DFT results

Calculations on 1T-TiTe2 (space group P-3m1, no. 164) (r2SCAN structure) with HSE06 + Boltzmann transport with a constant mean free path (remark: the same calculation in r2SCAN missed its lab check; without dispersion, so weakly bound layers or chains may lie too far apart; the lattice has imaginary phonons at 295 K in one or more functionals; the mean Hall coefficient's sign depends on the scattering that is assumed; so anisotropic that a polycrystal's value can lie far from the mean) yield an ordinary R_H (B ∥ a, B → 0, 295 K) of -64.4 ×10⁻¹⁰ m³/C, a 295 K low-field ordinary Hall coefficient (B along c, electrons negative, holes positive) of 4.73 ×10⁻¹⁰ m³/C and a direction-averaged ordinary low-field Hall coefficient R_H at 295 K (negative for electrons) of -41.3 ×10⁻¹⁰ m³/C.

Calculations on CC(C)O(ads) → CCO(ads) + C(ads) on Ru(10-15) with harmonic transition-state theory on optB88-vdW//rev-vdW-DF2 (remark: the same calculation in rev-vdW-DF2 missed its lab check on barriers) yield a log₁₀ of the forward rate constant k_f (s⁻¹) at 200 °C of 5.3, a log₁₀ of the forward rate constant k_f (s⁻¹) at 300 °C of 6.7, a log₁₀ of the forward rate constant k_f (s⁻¹) at 400 °C of 7.8 and a log10 of the reverse rate coefficient in s⁻¹ per surface site at 300 °C, for unit coverages of the reacting species of 0.4.

With HSE06, we obtain for nitrogen substituting for oxygen in amorphous indium gallium oxide with In:Ga = 2:1 (remark: a learned potential made the glass; not checked against measurements, and a related check on crystals missed; the sites that gave a value needn't be typical) a standard deviation across sites of the reaction energy ΔE for V_O (q = 0) + ½N2 → filled vacancy (q = -1) at E_F = E_CBM of 0.65 eV and a standard deviation across sites of the reaction energy ΔE for V_O (q = +2) + ½N2 → filled vacancy (q = -1) at E_F = E_CBM of 0.69 eV.

With rev-vdW-DF2, we obtain for Rh(111) with adsorbed Al(CH3) a sum of net atomic Bader charges over the adsorbate of 1.25 e, a work function change upon adsorption at one adsorbate per 1.01 nm² of -0.35 eV and an ω_max of the adsorbate (harmonic) of 3021 cm^-1.